We ran DD-RSH-CAM on a Hf_Sb center in orthorhombic antimony selenide (Wyckoff position 4c, coordinated by 5 Se at an average distance of 2.84 Å) and found that its Hf–Se nearest-neighbour bond length for charge +1 is 2.66 Å, its magnitude of the Hf displacement from its lattice site for defect charge +1 is 0.24 Å, its Hf–Se nearest-neighbour bond length for charge -1 is 2.74 Å and its magnitude of the Hf displacement from its lattice site for defect charge -1 is 0.42 Å.